Simulation summary

When N occupying the oxygen site in amorphous 2:1:3 In-Ga-Zn oxide (nearest neighbors of the original O atom: Ga (1.86 Å), Zn (1.99 Å), Zn (2.07 Å), In (2.24 Å)) is calculated with HSE06 (remark: a learned potential made the glass; not checked against measurements, and a related check on crystals missed; a single hole may be bound too weakly; one site in one model), the donor ionization energy (1+/0) is 0.92 eV, the (0/1-) defect level below the bottom of the conduction band is 1.51 eV, the (1+/0) defect level above the top of the valence band is 1.32 eV and the acceptor ionization energy (0/1-) is 0.73 eV.

We ran r2SCAN+rVV10 on AlCl3 adsorbed on bare anatase TiO2(101) (coverage 0.86 per nm², intact) and found that its shortest Cl_ads–Ti_surf bond distance is 2.68 Å, its shortest Al_ads–O_surf bond distance is 1.77 Å and its largest Al-Cl bond length change, adsorbed minus free molecule is 0.122 Å.

When a vacancy–hydrogen defect pair (Vac_In–H_i) in InGaZnO4 (space group P2/m) (Ga and Zn ordered in rows, charge -1, spin 1/2, on the In site with 6 O at a mean 2.19 Å, about Cs symmetry, nucleus: Ga with 5 O at 1.87 to 2.17 Å, 4.8 Å from the atom with the most spin, mean of 2 alike) is calculated with HSE06 (remark: the isotropic part lacks core polarization), the ⁶⁹Ga A-tensor eigenvalue of least magnitude is -2.67 MHz, the gallium-69 hyperfine parameter along the principal axis of second-strongest coupling is -3.27 MHz and the gallium-69 hyperfine parameter along the principal axis of strongest coupling is -3.33 MHz.

We ran r2SCAN+rVV10 on an unsupported slab model of β-Ga2O3(100) built from 6 cation layers of the C2/m crystal (surface cell repeated 2 by 1, nothing adsorbed, indexed using cell edges of 12.2, 3.0 and 5.8 Å) (remark: not checked against measurements; the k-mesh can miss a band edge) and found that its E_vac − E_VBM averaged over both surfaces is 7.34 eV, its depth of the conduction band minimum below the vacuum level, averaged over both faces is 4.44 eV and its theoretical band gap E_g (counting any surface states) is 2.90 eV.

We ran r2SCAN ΔSCF on r2SCAN+rVV10 geometries on a surface Co atom (bonded to H and 9 Co, and to Si of the adsorbate; 0.1 Å above the adsorbate-free surface's top heavy atom) beside reacted SiHMe3 (split into C3H9Si (on Co) and H (on Co)) on bare Co(0001) (coverage 1.19 per nm²) (remark: its lab check passed, but had no case like this; other products may be lower; about the mean of a spin-split line) and found that its Co 2p3/2 core-level shift with respect to the substrate line is -0.10 eV, its Co 2p3/2 core-level shift excluding final-state screening, relative to the same line of the substrate is -0.09 eV and its core-hole screening contribution to the Co 2p3/2 BE shift relative to the substrate signal is -0.01 eV.

When the isolated neutral B–Rh diatomic system (energetically lowest electronic state obtained) is calculated with scalar-relativistic r2SCAN, the highest occupied molecular orbital (HOMO) energy at r = 0.4 Å is -4.23 eV, the highest occupied molecular orbital (HOMO) energy at r = 0.45 Å is -4.13 eV, the highest occupied molecular orbital (HOMO) energy at r = 0.5 Å is -4.06 eV, the highest occupied molecular orbital (HOMO) energy at r = 0.6 Å is -3.96 eV, the highest occupied molecular orbital (HOMO) energy at r = 0.7 Å is -3.65 eV and the highest occupied molecular orbital (HOMO) energy at r = 0.8 Å is -3.56 eV.

We ran HSE06 on P on N's site in beta-Si3N4 (space group P63/m) (charge -1, spin 1/2, on the N site with 3 Si at a mean 1.74 Å, about C1 symmetry, nucleus: N with 3 Si at 1.70 to 1.76 Å, 1.76 Å from the atom with the most spin) (remark: this charge is never the stable one) and found that its l = 1 component of the spin population in the atom's PAW sphere is 0.019 electrons.

We ran r2SCAN + T-matrix and Boltzmann transport on substitutional tin in diamond cubic Si (space group Fd-3m) (uncharged) (remark: this method missed its lab check) and found that its concentration of defects at which the phonon thermal conductivity at 300 K falls by 10% is 3.3e+18 per cm³ and its concentration of defects at which the phonon thermal conductivity at 300 K falls by 50% is 7.8e+19 per cm³.

When the post-reaction complex for the gas-phase ligand metathesis Nb(CH3O)5 + Al(CH3)3 → Nb(CH3O)4(CH3) + Al(CH3O)(CH3)2 (spin singlet) is calculated with PW6B95-D3(BJ)//ωB97X-D3(BJ) (remark: not checked against measurements), the enthalpy at 298 K with respect to the infinitely separated reactants is -182.1 kJ/mol.

We ran PBEsol on HSE06 geometries on a fluorine–phosphorus defect pair (F_C–P_Si) in 4H-SiC (4H polytype, charge +1, spin 1/2, on the hexagonal site of Si and the quasi-cubic site of C, about C1 symmetry, nucleus: Si with 4 C at 1.88 to 1.90 Å, 2.96 Å from the atom with the most spin) and found that its integrated spin magnetization in the atom's Voronoi volume is 0.026 electrons.

When gaseous GaMe(NHMe) (name: methyl(methylamido)gallium) is calculated with ωB97X-D3(BJ), the E_ZPE is 2.438 eV.

When φ-AgIn2 (space group I4/mcm) (at the r2SCAN equilibrium geometry) is calculated with HSE06 + Boltzmann transport with a constant relaxation time (remark: the same calculation in r2SCAN missed its lab check on Hall coefficients for a constant mean free path; the mean Hall coefficient's sign depends on the scattering that is assumed), the 295 K ordinary Hall coeff. (low field, B along a, − for electrons, + for holes) is -0.331 ×10⁻¹⁰ m³/C, the ordinary weak-field Hall coefficient at 295 K with the field along the c axis (negative for electron-like carriers) is -1.10 ×10⁻¹⁰ m³/C and the ordinary Hall effect (OHE) coefficient averaged over orientations at 295 K (weak field, negative for electrons) is -0.587 ×10⁻¹⁰ m³/C.

We ran r2SCAN-D4//ωB97X-D3(BJ) on the gas-phase dissociative electron attachment e⁻ + Si(CH2tBu)(OMe)3 → Si(OMe)3 + CH2tBu⁻ (remark: not checked against measurements) and found that its 0 K thermochemical limit for the reaction is 3.70 eV.

When gaseous Co(OH)2 (name: dihydroxocobalt) is calculated with PBE0-D3(BJ)//ωB97X-D3(BJ) (remark: not checked against measurements), the vertical IP is 9.52 eV, the adiabatic ionization energy is 9.17 eV, the EA_vert is 1.02 eV, the adiabatic electron affinity EA_ad is 1.25 eV and the vertical detachment energy (VDE) of the anion is 1.47 eV.

We ran r2SCAN+rVV10 on one NH3 molecule in hydrogenated amorphous silicon carbonitride (SiCN:H) with 39% H (modelled as Si36N22C28H54) (at one cell's lowest site, centred 2 Å from the nearest atom of the undisturbed glass, closest contact N to H 1.91 Å, at rest) (remark: the glass is a bond-switching model) and found that its net molecular charge (Bader) is 0.02 e, its longest molecular bond length is 1.023 Å, its max. atomic displ. (host atoms) is 0.58 Å and its energy cost of deforming the glass is 0.08 eV.

When loss of Br⁺ from gas-phase SiFBrI⁺ leaving neutral SiFI is calculated with ωB97M-V//ωB97X-D3(BJ) (remark: not checked against measurements), the E_diss at 0 K is 6.00 eV.

We ran transition-state theory on RPBE//r2SCAN+rVV10 on the reaction Si (adatom) + Al (top layer) → Si (top layer) + Al (adatom) (an adatom's exchange into the top layer) on AlN(11-20) clean surface (1.07 nm² simulation cell) (remark: not checked against measurements; its electronic state is in doubt) and found that its log10 of the rate constant in s⁻¹ at 1100 °C is 7.5, its log10 of the rate constant in s⁻¹ at 1350 °C is 8.4 and its log10 of the rate constant in s⁻¹ at 1600 °C is 9.1.

When the splitting of Si(OSiH3)2(SiH3)-SiH3 (a cluster standing in for silicon buried under its native oxide film) at its Si-Si bond by HF2⁻ dissolved in water (explicit solvation by 3 further H2O, 1 mol dm⁻³ etchant, by an associative mechanism) is calculated with ωB97M-V/SMD//B3LYP-D4 (remark: this method missed its lab check; B3LYP-D4 and ωB97M-V disagree, so the saddle may be misplaced), the gas-phase electronic term ΔE‡_gas of the Gibbs energy of activation at 25 °C is -88.3 kJ/mol, the implicit-solvent correction to the activation free energy at 25 °C is 68.8 kJ/mol, the zero-point correction to the Gibbs free energy barrier at 25 °C is 13.6 kJ/mol, the thermal enthalpy part of the Gibbs energy barrier at 25 °C is -3.3 kJ/mol and the −TΔS contribution to ΔG‡ at 25 °C is 65.8 kJ/mol.

When the O2 interstitial in amorphous In-Ga oxide with a cation ratio of In:Ga = 2:1 (at a site beside a void where it rests at charge 0 as a triplet O2 molecule, with O bonded to Ga at 2.33 Å, and O bonded to In at 2.41 Å) is calculated with r2SCAN (remark: a learned potential made the glass; not checked against measurements, and a related check on crystals missed; one site in one model; includes a lasting rearrangement of the glass), the effective correlation energy U_eff is 0.56 eV.

We ran r2SCAN with half a core hole on an O atom (neighbours Ga at 1.85 Å (which has 4 O), Zn at 2.01 Å (4 O), Zn at 2.01 Å (5 O), Zn at 2.03 Å (4 O)) in a-InGaZnO (In:Ga:Zn = 1:1:4) (non-defective cell, melt-quench realization 4, spectrum broadened by 1 eV, photon energies calibrated using the experimental ZnO peak) (remark: not checked against measurements; a learned potential made the glass) and found that its peak absorption cross section at the oxygen K edge (1st peak out of 2) is 1.12 Mb and its σ_abs at O K-edge peak 2 of 2 is 1.23 Mb.

We ran r2SCAN+rVV10 on the TiN(100)-supported Co_5 cluster (bare support) (most stable isomer lying flat on the surface) and found that its shortest Co-Co distance in the cluster is 2.32 Å, its shortest distance to a surface N atom is 1.85 Å, its total Bader charge of the cluster is -0.02 e, its Hirshfeld-partitioned net spin moment on the supported cluster is 9.2 μ_B and its adhesion energy relative to the free cluster frozen in its supported geometry (positive = bound) is 8.13 eV.

When a hafnium–nitrogen defect pair (Hf_Al–N_i) in wurtzite AlN (space group P63mc) (charge -2, Cs symmetry, local vibrational mode: the highest of 3) is calculated with r2SCAN, the squared amplitude of the normalized mass-weighted eigenvector on one N atom at a distance of 2.28 Å from the defect N is 0.75, the squared amplitude of the normalized mass-weighted eigenvector on an Al atom close to the defect is 0.12 and the KE(defect N)/KE(mode) is 0.10.

When the isolated neutral W–Bi diatomic system (most stable electronic state found, E = 0 for the dissociated atoms) is calculated with scalar-relativistic r2SCAN (remark: not checked against measurements; lacks spin-orbit coupling, which matters here), the energy relative to the separated atoms at R = 1.2 Å is 153.0 eV, the energy relative to the separated atoms at R = 1.3 Å is 102.0 eV, the energy relative to the separated atoms at R = 1.4 Å is 67.86 eV, the energy relative to the separated atoms at R = 1.5 Å is 45.43 eV, the energy relative to the separated atoms at R = 1.6 Å is 29.72 eV and the energy relative to the separated atoms at R = 1.8 Å is 11.37 eV.

When interstitial As in h-BN (space group P63/mmc) (in the growth that favours it most, with chemical potentials relative to the elements of 0 eV for As) is calculated with r2SCAN+rVV10 with HSE06 band edges (remark: a lower state may be missing; an unsure finite-size correction; not checked against measurements), the formation energy in the +3 charge state with the Fermi level at the valence band maximum is 2.80 eV, the formation energy in the +2 charge state with the Fermi level at the valence band maximum is 2.92 eV and the formation energy in the -3 charge state with the Fermi level at the valence band maximum is 20.13 eV.